Simulation summary

Compound	Space group	Case	Functional	Index of refraction at λ = 248 nm (HSE06)	HSE06 birefringence at 248 nm
Zn3Al5SiSb3Te4	Pm	wavelength: 248	hybrid DFT (HSE06)	2.75	0.232
Fe2CoAs2P4	P-1	wavelength: 248	hybrid DFT (HSE06)	3.43	0.544
monoclinic Pb5Cu2Se6	C2/m, #12	wavelength: 248	hybrid DFT (HSE06)	1.42	0.155
tetragonal CuZn2AlTe4	I-42m, #121	wavelength: 248	hybrid DFT (HSE06)	3.27	0.022
orthorhombic BaZrTe3	Pnma, #62	wavelength: 248	hybrid DFT (HSE06)	2.61	0.374